Calculated properties

LAK on r2SCAN geometries run on low-density a-InGaZnO4 (ρ = 5.24 g/cm³), In atom (with a share of the trapped electrons; neighbours O at 2.11, 2.20 and 2.37 Å; nearest metal Zn at 2.81 Å; 2.67 Å from the defect) at an O vacancy holding one H (charge -1; as H on metal; the missing O was bonded to 1 In, 1 Ga and 1 Zn; nearest metals Zn at 1.6 Å, Ga at 2.1 Å, In at 2.7 Å, In at 3.6 Å and In at 3.7 Å) (remark: such values missed their lab check, which had only other elements; a learned potential made the glass; metals trap two of the electrons, and in HSE06 such forms are almost never as stable as charge +1; includes a lasting rearrangement of the glass) finished: ¹¹⁵In C_Q = -337 MHz, quadrupolar asymmetry parameter ηQ = 0.65